DFT results

ωB97M-V//ωB97X-D3(BJ) gives gaseous InMe(NC4H8) (name: methyl(pyrrolidino)indium) (remark: not checked against measurements) an ionization energy (adiabatic) of 6.01 eV.
PBEsol on HSE06 geometries gives the oxygen vacancy in quartz (SiO2) (#154) (charge -1, spin 1/2, about C1 symmetry, nucleus: O with 2 Si at 1.58 to 1.70 Å, 1.7 Å from the atom with the most spin) (remark: a lower, rearranged state exists) a ¹⁷O A_iso of -110 MHz, an anisotropic ¹⁷O hyperfine coupling constant b (A∥ = a + 2b) of -9.03 MHz, a ¹⁷O quadrupolar coupling constant C_Q of -4.82 MHz and a N↑ − N↓ in the atom's Voronoi cell of 0.079 electrons.
optB88-vdW//rev-vdW-DF2 predicts that C2H5(ads) → CH3CH(ads) + H(ads) on Si-terminated tetragonal WSi2(112) (remark: not checked against measurements; the surface itself rearranges) has a Δ_rE for separately adsorbed species of 0.40 eV.
scalar-relativistic Hartree-Fock predicts that an isolated pair of neutral Ta and Pt atoms (lowest electronic state found, spin-unrestricted) (remark: unlike r2SCAN's) has a 2M_S at R = 0.7 Å of 3, a 2M_S at R = 1.5 Å of 3, a 2M_S at R = 1.6 Å of 3, a 2M_S at R = 1.8 Å of 3 and a 2M_S at R = 2 Å of 3.